{"formula": "TiO2", "sg": "I41/amd", "case": "anatase structure, in shear on (010) along [100], other stresses relaxed", "xc": "r2SCAN meta-GGA", "remark": "past the first instability in r2SCAN", "Ti-O bond length (most elongated bond of this type) under a shear strain of 17.5% [Å]": 1.959, "Ti-O bond length (most elongated bond of this type) under a shear strain of 21% [Å]": 1.971, "Ti-O bond length (most elongated bond of this type) under a shear strain of 24.5% [Å]": 1.987, "Ti-O bond length (most elongated bond of this type) under a shear strain of 28% [Å]": 2.007, "Ti-O bond length (most elongated bond of this type) under a shear strain of 31.5% [Å]": 2.030, "Ti-O bond length (most elongated bond of this type) under a shear strain of 35% [Å]": 2.059}